DFT results

| Compound | Symmetry | Method | Formation energy [eV per atom] |
|---|---|---|---|
| tetragonal CaAuCd$_{3}$ | I4mm | r²SCAN | -0.38 |
| orthorhombic KGe$_{6}$ | Cmcm | PET-OMat-S (machine-learned potential) | -0.05 |